Computed values

MACE-MPA-0 (machine-learned potential) gives Cd4As2Se (P-6m2) a bulk modulus B$_{0}$ of 39 GPa.
r2SCAN0 gives CuAu-type Ga$_{0.5}$In$_{0.5}$As (biaxial ε$_{∥}$ = -0.5%, (001) plane) a calculated minimum direct band gap of 1.608 eV. Measurements on Ga0.5In0.5As (alloy, F-43m) find a band gap of 0.72 eV (polycrystal, 300 K, direct, n = 5e16 to 2.5e18 cm-3, photoconductivity).
HSE predicts that Hf$_{2}$Sn$_{2}$S$_{7}$Te (No. 8) has a calculated minimum direct band gap of 0.555 eV.
GW (G0W0@PBE) predicts that Y2O3 (P6/mmm) (started as P321) has a calculated E$_{g}$ of 3.45 eV. In the lab, Y2O3 (Ia-3) shows a band gap of 5.6 eV (approximate).
MACE-MPA-0 (machine-learned potential) gives ScTaO$_{4}$ (scandium tantalate) (No. 60) (remark: without LO-TO splitting) a highest Γ-point phonon frequency of 823 cm-1.
GGA-PBE predicts that Li$_{2}$PbMgP$_{2}$O$_{8}$ (No. 147) (uniaxial [11$\bar{2}$0] strain of -0.8%) has an atomic volume of 11.1 Å3/atom.
GGA-PBE predicts that ZrSi$_{2}$N$_{4}$ (No. 6) (uniaxial [010] strain of -3.6%) has a calculated E$_{g}$ of 1.77 eV.
HSE06@PBE predicts that LiAgTa$_{2}$O$_{6}$ (No. 155) has a calculated E$_{g}$ of 3.92 eV.